First-principles data

With PBEsol, we obtain for Sc_Ca (next to 12 Al and 4 Ca) in Ca₃YAl₈ (P3m1) (1 in 9) an average DOS within approximately ±0.4 eV of the Fermi level of 0.542 states/eV per atom. Calculations on a sheet of MoTlOCl4 (C2) (2 layers) with r2SCAN+rVV10 yield an IP of 6.45 eV. With optB88-vdW, we obtain for a (110) film of RuNi₂Cu₂Al₅ (about 8 Å thick (on the ordered crystal's own axes), with Pt for the outermost Al) a theoretical bandgap energy of 0.00 eV. Calculations on neutral V_Mo in Ta₃W₃Mo (Cm) (28-atom cell) with BEEF-vdW yield an average DOS within approximately ±0.4 eV of the Fermi level of 0.763 states/eV per atom. With SOGGA, we obtain for Pb_Ga in a sheet of InGaSSe (1 in 9) (remark: doubtful) a total spin moment per cell of 0.500 μB and a largest on-site spin moment of 0.069 μB. Calculations on the (112̄0) surface of Co₄PdNi (P6̄m2) (5.1 Å film) with r2SCAN yield a workfunction of 4.51 eV. Calculations on the (11-20) surface of YAgSe2 (P-3m1) (12.1 Å film) with PBEsol yield a theoretical bandgap energy of 1.36 eV. With HSE06, we obtain for the (010) surface of CsI2Br (Pnma) (13.1 Å film) an electron affinity χ of 3.48 eV.